Simulation summary

MACE-MPA-0+D3(BJ) (machine-learned potential) run on LaLuSc2O6 (space group Imm2), N substituting for O (site 3 of 3), 1 in 18 finished: energy of substitution = 5.00 eV
LAK run on GeSi2 (space group P-3m1, trigonal), antimony-for-germanium substitution (next to 4 Ge), on 1 of 16 sublattice sites (remark: doubtful: it includes the strain energy of another functional's geometry) finished: energy of substitution = 1.20 eV
WC run on Hf3TiN4 (space group C2/m, monoclinic), oxygen-for-nitrogen substitution (site 1 of 5), on 1 of 24 sublattice sites (remark: doubtful: it includes the strain energy of another functional's geometry) finished: energy of substitution = -0.98 eV
DFT-HSE06 run on AgCu3Zn4 (space group P4/mmm, tetragonal), gallium-for-copper substitution (site 3 of 3), on 1 of 12 sublattice sites (remark: doubtful: it includes the strain energy of another functional's geometry) finished: energy of substitution = 0.36 eV
DFT-HSE06 run on scheelite-type HfGeO4, titanium-for-hafnium substitution, on 1 of 4 sublattice sites (remark: doubtful: it includes the strain energy of another functional's geometry) finished: energy of substitution = 2.62 eV
optB88-vdW run on Pd5BiSe2, In substituting for Bi in a sheet, 1 in 4 (remark: doubtful: it includes the strain energy of another functional's geometry) finished: energy of substitution = -1.53 eV
SevenNet-l3i5+D3(BJ) (machine-learned potential) run on Zn4Se3Te (space group Pmm2, orthorhombic), antimony-for-tellurium substitution, on 1 of 4 sublattice sites (remark: doubtful: it relaxed to a cell whose proportions differ from the given one's by over 8%) finished: energy of substitution = 1.02 eV
optPBE-vdW run on Ta6Co7 mu phase, zinc-for-cobalt substitution (6-fold site), on 1 of 28 sublattice sites (remark: doubtful: it includes the strain energy of another functional's geometry) finished: energy of substitution = 0.18 eV
DFT-PBEsol run on Co4InSe8 (space group F-43m, cubic), germanium-for-indium substitution, on 1 of 4 sublattice sites finished: energy of substitution = 0.03 eV
MACE-MPA-0 (machine-learned potential) run on L10 NiPt, molybdenum-for-nickel substitution, on 1 of 16 sublattice sites finished: energy of substitution = -0.84 eV
DFT-HSE06 run on Au5Ag2In6Sb2 (space group P1, triclinic), germanium-for-indium substitution (site 4 of 6), on 1 of 12 sublattice sites finished: energy of substitution = 0.84 eV
DFT-PBEsol run on Rh5Al (space group Cmmm, orthorhombic), lead-for-aluminum substitution, on 1 of 6 sublattice sites finished: energy of substitution = 2.43 eV
DFT-PBEsol run on CoIn5 (space group I4/mcm), Cu substituting for Co, 1 in 4 (remark: doubtful) finished: energy of substitution = -0.12 eV
DFT-r2SCAN run on GaAl3As4 (space group Cm, monoclinic), germanium-for-gallium substitution (site 1 of 2), on 1 of 4 sublattice sites finished: energy of substitution = 1.71 eV
PET-MAD-S 1.6 (machine-learned potential) run on SiGe (space group P-4m2, tetragonal), arsenic-for-germanium substitution (next to 4 Si), on 1 of 32 sublattice sites finished: energy of substitution = 0.18 eV
r2SCAN+D3(BJ) run on Sr2NbN3 (space group C2/c, monoclinic), silicon-for-nitrogen substitution (site 3 of 4), on 1 of 12 sublattice sites finished: energy of substitution = 3.78 eV
MACE-MPA-0 (machine-learned potential) run on Pt3Au2 (space group P-3m1, trigonal), silver-for-gold substitution, on 1 of 14 sublattice sites finished: energy of substitution = -0.25 eV
optPBE-vdW run on L12 Au3Cu, tantalum-for-copper substitution, on 1 of 8 sublattice sites (remark: doubtful: it includes the strain energy of another functional's geometry) finished: energy of substitution = 0.77 eV
r2SCAN-L run on ScHfIr2 (space group P4/mmm, tetragonal), tantalum-for-scandium substitution, on 1 of 8 sublattice sites (remark: doubtful: it includes the strain energy of another functional's geometry) finished: energy of substitution = 1.76 eV
DFT-r2SCAN run on ScPt2Ga7 (space group Fmmm), Sn substituting for Ga (12-fold site), 1 in 21 finished: energy of substitution = 0.52 eV
r2SCAN+D3(BJ)-ATM run on Ga4As3Sb (space group Cm), Bi substituting for Sb (site 2 of 2), 1 in 6 finished: energy of substitution = 0.63 eV
DFT-r2SCAN run on YSc2N3 (space group Cmcm, orthorhombic), sulfur-for-nitrogen substitution (next to 4 Sc and 1 Y), on 1 of 18 sublattice sites finished: energy of substitution = 0.99 eV
DFT (LDA) run on InSbSe2 (space group R-3m, rhombohedral), phosphorus-for-selenium substitution, on 1 of 14 sublattice sites (remark: doubtful: it includes the strain energy of another functional's geometry) finished: energy of substitution = 0.66 eV
DFT-PBEsol run on TaW3Mo4 (space group Pmmm, orthorhombic), vanadium-for-molybdenum substitution (next to 8 W), on 1 of 16 sublattice sites finished: energy of substitution = -0.25 eV
DFT (LDA) run on NaBiZr2O6 (space group R3), Sb substituting for Bi, 1 in 4 (remark: doubtful: it includes the strain energy of another functional's geometry) finished: energy of substitution = 0.21 eV
DFT-r2SCAN run on SrAgIn (space group P31m), Au substituting for Ag (next to 3 In and 6 Sr), 1 in 9 finished: energy of substitution = -0.98 eV
vdW-DF-C09 run on Sc5HfN6 (space group C2/m), Mo substituting for Sc (site 1 of 3), 1 in 15 (remark: doubtful: it includes the strain energy of another functional's geometry) finished: energy of substitution = 3.40 eV
DFT-r2SCAN run on chalcopyrite ZnSnAs2, scandium-for-zinc substitution, on 1 of 8 sublattice sites finished: energy of substitution = -0.45 eV
PET-OMat-S (machine-learned potential) run on AgZn2InTe4 (space group I-42m, tetragonal), copper-for-zinc substitution, on 1 of 8 sublattice sites finished: energy of substitution = 0.83 eV
DFT-r2SCAN run on A15 Nb3Ir, hafnium-for-iridium substitution, on 1 of 8 sublattice sites (remark: doubtful) finished: energy of substitution = 2.51 eV
DFT-HSE06 run on Hf3Ti3GeSi2 (space group P31m, trigonal), tantalum-for-hafnium substitution, on 1 of 9 sublattice sites finished: energy of substitution = 0.21 eV
optB88-vdW run on wurtz-stannite Cu2CdSiS4, platinum-for-cadmium substitution, on 1 of 4 sublattice sites (remark: doubtful: it includes the strain energy of another functional's geometry) finished: energy of substitution = 2.10 eV